Simulation summary

AK13 predicts that BaSrCa2Sb2O [I4mm] has an effective mass of electrons of 0.32 m_e.
DFT (r2SCAN) gives MgZn5S6 [C222] (-1% uniaxial strain along [001]) an effective mass of electrons of 0.21 m_e.
r²SCAN+D3(BJ) gives In7GaSe4S4 [P3m1] an effective mass of electrons of 0.19 m_e.
LAK gives Sr3Al2O6 [I4/mmm] (+2.4% biaxial strain in the (100) plane, other dimensions held) an effective mass of electrons of 0.58 m_e.
HSEsol gives ScAl3S4F4 [P3m1] (on the lattice of Al3GaS4F4) an effective mass of electrons of 0.82 m_e.
r²SCAN+rVV10 gives C10H16N2O3Te4 [C2/c] an effective mass of electrons of 3.83 m_e.
hybrid DFT (HSE06) gives K6GaBAs4 [C2] an effective mass of electrons of 0.35 m_e.
r²SCAN+SOC predicts that MgTa2O6 [P42/mnm] has an effective mass of electrons of 1.56 m_e.
rev-vdW-DF2 gives ZrS3 [Cmcm] an effective mass of electrons of 0.74 m_e.
DFT (PBEsol) predicts that In3Al5PAs7 [Pm] has an effective mass of electrons of 0.08 m_e.
DFT (r2SCAN) gives Ba5BiAsO2 [Cm] (on the lattice of Ba5BiSbO2) an effective mass of electrons of 0.98 m_e.
DFT (PBEsol) predicts that Sr2TaNbN2O4 [P4bm] (remark: doubtful) has an effective mass of electrons of 0.52 m_e.